## half-Heusler YNiBi in F-43m, -1% biaxial strain in the (001) plane
GGA-PBEsol results
lowest Γ-point phonon frequency excluding acoustic modes (imaginary reported as negative): 151.9 1/cm

## Cd2Zn2S3Se in R3m
Stillinger-Weber (force field) results
lowest Γ-point phonon frequency excluding acoustic modes (imaginary reported as negative): 63.05 1/cm

## Rh2CuAl3 in P4/mmm
SevenNet-l3i5 (machine-learned potential) results
lowest Γ-point phonon frequency excluding acoustic modes (imaginary reported as negative): 89.31 1/cm

## Mg5ZnSe5Te in P3
PET-OMat-S (machine-learned potential) results
lowest Γ-point phonon frequency excluding acoustic modes (imaginary reported as negative): 51.45 1/cm

## C28H26Pb2 in P-1
rVV10 results
lowest Γ-point phonon frequency excluding acoustic modes (imaginary reported as negative): 24.18 1/cm

## PbSi5CGe5 in P3m1
PET-OMAD-S (machine-learned potential) results
remark: doubtful: it relaxed to a cell whose proportions differ from the given one's by over 8%
lowest Γ-point phonon frequency excluding acoustic modes (imaginary reported as negative): 15.04 1/cm

## Al3PAsSb in P3m1
GGA-PBEsol results
lowest Γ-point phonon frequency excluding acoustic modes (imaginary reported as negative): 51.53 1/cm

## TaMoPt8 in Cmmm
EAM (force field) results
lowest Γ-point phonon frequency excluding acoustic modes (imaginary reported as negative): 54.55 1/cm

## LaAu2Cd2 in I4/mmm
GGA-PBEsol results
lowest Γ-point phonon frequency excluding acoustic modes (imaginary reported as negative): 54.84 1/cm

## Mn4C in Pm-3m
SevenNet-l3i5 (machine-learned potential) results
lowest Γ-point phonon frequency excluding acoustic modes (imaginary reported as negative): 52.68 1/cm

## Ca2HfSe4 in I4/mmm
PET-MAD-S 1.6 (machine-learned potential) results
lowest Γ-point phonon frequency excluding acoustic modes (imaginary reported as negative): -76.17 1/cm

## MnCo2Al3 in P4/mmm
GGA-PBEsol results
lowest Γ-point phonon frequency excluding acoustic modes (imaginary reported as negative): 168.6 1/cm

## LiBa2AuAs2 in P-6m2
r2SCAN meta-GGA results
lowest Γ-point phonon frequency excluding acoustic modes (imaginary reported as negative): 63.93 1/cm

## Pb4BeS4Te in I4/m
MACE-MPA-0 (machine-learned potential) results
lowest Γ-point phonon frequency excluding acoustic modes (imaginary reported as negative): -250.7 1/cm

## Hf5TaGeC3 in P3m1
MACE-MPA-0 (machine-learned potential) results
lowest Γ-point phonon frequency excluding acoustic modes (imaginary reported as negative): -45.37 1/cm

## V3NP in I4/mcm
GGA-PBEsol results
lowest Γ-point phonon frequency excluding acoustic modes (imaginary reported as negative): 77.18 1/cm

## Cu2Sb2O2SSe in P4mm
MACE-MPA-0+D3(BJ) (machine-learned potential) results
lowest Γ-point phonon frequency excluding acoustic modes (imaginary reported as negative): 39.02 1/cm

## C18H19F2FeN6O3S2 in Cc
rVV10 results
lowest Γ-point phonon frequency excluding acoustic modes (imaginary reported as negative): 37.22 1/cm

## LiNi2 in Fd-3m
GGA-PBEsol results
lowest Γ-point phonon frequency excluding acoustic modes (imaginary reported as negative): 105.3 1/cm

## Sr2Sc2O5 in P4/mmm
vdW-DF2 results
lowest Γ-point phonon frequency excluding acoustic modes (imaginary reported as negative): 27.45 1/cm

## Cu2ZnGaTe4 in I-4
GGA-PBEsol results
lowest Γ-point phonon frequency excluding acoustic modes (imaginary reported as negative): 58.78 1/cm

## Nb3Co4Ge2Si2 in Immm
GGA-PBEsol results
lowest Γ-point phonon frequency excluding acoustic modes (imaginary reported as negative): 92.79 1/cm

## La2AsTe in P63/mmc
MACE-MPA-0 (machine-learned potential) results
lowest Γ-point phonon frequency excluding acoustic modes (imaginary reported as negative): 47.87 1/cm

## TiFeRhGe in F-43m
GGA-PBEsol results
lowest Γ-point phonon frequency excluding acoustic modes (imaginary reported as negative): 183.2 1/cm

## Ca6Ga2O in Fm-3m
HISS results
lowest Γ-point phonon frequency excluding acoustic modes (imaginary reported as negative): -55.94 1/cm

## MgTiGa2 in P4/mmm
HSE06 hybrid DFT results
lowest Γ-point phonon frequency excluding acoustic modes (imaginary reported as negative): 150.9 1/cm

## Hf4WMn5 in P4/mmm
GGA-PBEsol results
lowest Γ-point phonon frequency excluding acoustic modes (imaginary reported as negative): 45.46 1/cm

## InAl3BAs5 in R3m
GGA-PBEsol results
lowest Γ-point phonon frequency excluding acoustic modes (imaginary reported as negative): 36.93 1/cm

## B3AlN3Sb in Pm
PET-MAD-S 1.6 (machine-learned potential) results
lowest Γ-point phonon frequency excluding acoustic modes (imaginary reported as negative): 110.2 1/cm

## Hg2ZnSeTe2 in P3m1
Stillinger-Weber (force field) results
lowest Γ-point phonon frequency excluding acoustic modes (imaginary reported as negative): 34.17 1/cm

## MnAl4 in I4/m
GGA-PBEsol results
lowest Γ-point phonon frequency excluding acoustic modes (imaginary reported as negative): 196.6 1/cm

## CoPdSi in P4/nmm
GGA-PBEsol results
lowest Γ-point phonon frequency excluding acoustic modes (imaginary reported as negative): 128.1 1/cm
reflectance at 589 nm: 48.87 %
n at 589 nm: 3.906
k at 589 nm: 2.547
n at 193 nm: 1.692
k at 193 nm: 1.893